First-principles data

Calculations on the complex formed by a carbon antisite on the silicon site and a vanadium-on-silicon substitution in 4H-silicon carbide (lowest-energy configuration for each charge state) with HSE06 (remark: not checked against measurements) yield a lowest principal elastic dipole moment at charge +1 and E_F = E_v (positive sign: defect expands the lattice) of -14.4 eV, an intermediate principal component of the defect elastic dipole in charge state +1, Fermi energy at the valence-band maximum, positive for a defect that expands the host of -11.1 eV and a maximum eigenvalue of the elastic dipole tensor P_ij for q = +1 and E_F = E_VBM (positive = expansive) of -10.5 eV.
With HSEsol, we obtain for Zn on Al's site next to Zn on Al's site in α-Al2O3 in R-3c (in its lowest form at each charge) (remark: the spin is unsure; the supercell may bias an open shell's anisotropy; not checked against measurements) a lowest principal elastic dipole moment at charge +1 and E_F = E_v (positive sign: defect expands the lattice) of 9.7 eV, an intermediate principal component of the defect elastic dipole in charge state +1, Fermi energy at the valence-band maximum, positive for a defect that expands the host of 11.6 eV and a maximum eigenvalue of the elastic dipole tensor P_ij for q = +1 and E_F = E_VBM (positive = expansive) of 17.7 eV.
With HSE06, we obtain for the (Si_Hf + Si_Hf) complex in hafnium silicate (HfSiO4) in I4_1/amd, tetragonal (lowest-energy configuration for each charge state) (remark: not checked against measurements) a lowest principal elastic dipole moment at charge -2 and E_F = E_v (positive sign: defect expands the lattice) of 14.1 eV, an intermediate principal component of the defect elastic dipole in charge state -2, Fermi energy at the valence-band maximum, positive for a defect that expands the host of 15.2 eV and a maximum eigenvalue of the elastic dipole tensor P_ij for q = -2 and E_F = E_VBM (positive = expansive) of 25.6 eV.
With HSEsol, we obtain for the (Sn_Hf + Y_Hf) complex in monoclinic hafnium oxide in P2_1/c, monoclinic (lowest-energy configuration for each charge state) (remark: the supercell may bias an open shell's anisotropy; not checked against measurements) a lowest principal elastic dipole moment at charge +1 and E_F = E_v (positive sign: defect expands the lattice) of 4.8 eV, an intermediate principal component of the defect elastic dipole in charge state +1, Fermi energy at the valence-band maximum, positive for a defect that expands the host of 14.0 eV and a maximum eigenvalue of the elastic dipole tensor P_ij for q = +1 and E_F = E_VBM (positive = expansive) of 18.0 eV.
With r²SCAN, we obtain for Si on Ga's site next to Zn on Ga's site in β-Ga2O3 in C2/m (in its lowest form at each charge) (remark: the supercell may bias an open shell's anisotropy; not checked against measurements) a lowest principal elastic dipole moment at charge +1 and E_F = E_v (positive sign: defect expands the lattice) of -5.5 eV, an intermediate principal component of the defect elastic dipole in charge state +1, Fermi energy at the valence-band maximum, positive for a defect that expands the host of -1.5 eV and a maximum eigenvalue of the elastic dipole tensor P_ij for q = +1 and E_F = E_VBM (positive = expansive) of 0.1 eV.
Calculations on the (Be_Al + S_N) complex in wurtzite aluminum nitride in P6_3mc, hexagonal (lowest-energy configuration for each charge state) with r²SCAN (remark: not checked against measurements) yield a lowest principal elastic dipole moment at charge +1 and E_F = E_v (positive sign: defect expands the lattice) of 8.1 eV, an intermediate principal component of the defect elastic dipole in charge state +1, Fermi energy at the valence-band maximum, positive for a defect that expands the host of 10.8 eV and a maximum eigenvalue of the elastic dipole tensor P_ij for q = +1 and E_F = E_VBM (positive = expansive) of 17.6 eV.
Calculations on the (Ge_Y + O_i) complex in C-type yttrium oxide (lowest-energy configuration for each charge state) with DD-r2SCAN (remark: not checked against measurements) yield a lowest principal elastic dipole moment at charge +1 and E_F = E_v (positive sign: defect expands the lattice) of -8.9 eV, an intermediate principal component of the defect elastic dipole in charge state +1, Fermi energy at the valence-band maximum, positive for a defect that expands the host of -7.5 eV and a maximum eigenvalue of the elastic dipole tensor P_ij for q = +1 and E_F = E_VBM (positive = expansive) of -1.7 eV.